Simulation summary

Compound	Space group	Case	Theory	Remark	Result	measured
hexagonal In (0001)	P63/mmc, hexagonal	5.5 Å thick	revPBE	-	average DOS within approximately ±0.2 eV of the Fermi level 0.727 states/eV per atom	-
ZrNiSn half-Heusler (110)	-	10.7 Å thick	GGA-PBEsol	-	work function φ 4.08 eV	-
trigonal ordered In0.5Ga0.5P	P3m1, trigonal	-	revPBE+D3(BJ)	doubtful: it includes the strain energy of another functional's geometry	E_form -0.21 eV per atom	-
La2ScInO6	P21/c	(010) surface, 8.8 Å film	r²SCAN+rVV10	-	electron affinity 2.71 eV	-
trigonal SnSi2Ge3 (11-20)	P3m1, trigonal	d_slab = 4.1 Å, hydrogen termination	r2SCAN meta-GGA	-	surface energy referenced to the bulk and molecular H2 0.218 J/m2	-
triclinic ScInSiGeO7	P1, triclinic	O-site N (NO) (site 2 of 7), site fraction 1/21	GGA-PBE	-	net μ_spin per cell 1 μ_B; max. atomic spin moment ms 0.568 μ_B	-
baddeleyite-type TiO2 (001)	P21/c, monoclinic	7.5 Å thick	WC	-	electron affinity 4.77 eV	TiO2 (phase not stated): electron affinity = 4.2 eV (approximate, solar cell photoanode)
trigonal GeSi2	P-3m1, trigonal	Ge-site Ga (GaGe), biaxially strained by +1% in the (0001) plane ({111} in cubic notation), substituted fraction 1/8	DFT-LDA	doubtful: it includes the strain energy of another functional's geometry	ΔE_sub 0.51 eV	-